Calculated properties

With r2SCAN meta-GGA, we obtain for ordered ScSbSe0.25S0.75 in I4mm a ΔHf of -1.23 eV per atom. Calculations on ordered Si0.5Ge0.5BiTe3 in P31m with rev-vdW-DF2 yield an incompressibility of 22 GPa. Calculations on a (101) slab of Ti5CuAl4 in P4/mmm (11.1 Å thin film) with HSE06 hybrid DFT (remark: doubtful: it includes the strain energy of another functional's geometry) yield a surface energy of 2.25 J m-2. Calculations on a Se_{S} center (site 3 of 4) in a sheet of WReS4 (substitution level 1/24) with HISS+SOC yield a calculated energy separation between the highest filled and lowest empty states of 0.768 eV. Calculations on a Mn_{Zr}⁰ center in CuMnZrS4 in Imma (28-atom supercell) with PBEsol+DMFT yield a largest long-lived d-shell local moment in the paramagnetic state of 3.887 μ_B and a largest equal-time local magnetic moment of any d shell of 4.021 μ_B. Calculations on a V_{O}⁰ center (next to 4 Cd) in ordered Cd0.5Zn0.5O in P-4m2 (32-atom simulation cell, with respect to the elemental phases) with r2SCAN meta-GGA yield a formation enthalpy of 2.53 eV. With r2SCAN meta-GGA, we obtain for a (001) slab of BaIr4Si4 in I4/m (6.1 Å thin film) an average nearest-neighbor distance of 2.446 Å, a distance between the top and bottom atomic planes of the slab of 4.478 Å and a minimum distance between any two atoms of 2.300 Å. With r2SCAN+SOC, we obtain for a (100) slab of YRh2B2C in I4/mmm (7.5 Å thin film) an E_vac − EF of 4.34 eV. With GGA-PBEsol, we obtain for a (100) surface slab of Ag4Zn5 (≈8-Å-thick layer, film plane {110} in the underlying cubic frame, outermost Ag exchanged for Cu) an E_vac − EF of 4.22 eV. With MS-PBEl, we obtain for Se substituting for S in MnNi3S4 in P-43m (1 in 16) a near-Fermi-level density of states (DOS, window half-width ≈ 0.4 eV) of 0.573 states/eV per atom. With r2SCAN meta-GGA, we obtain for a neutral Nb-on-Ta antisite in TaNbIn in I4mm (27-atom cell, from the pure elements) a formation enthalpy of -0.19 eV. With r2SCAN+D3(BJ), we obtain for ordered HfTe1.5Se1.5 in Pm a Voigt–Reuss–Hill shear modulus of 21.10 GPa, a Young's modulus (Voigt–Reuss–Hill average) of 53.33 GPa, a maximum phonon frequency at Γ (simulation cell) of 231.3 cm-1, an energy of mixing ΔE_mix (reference states: HfTe3 and HfSe3, both in space group P-1) of 12.69 meV atom⁻¹ and a VRH Poisson's ratio of 0.264.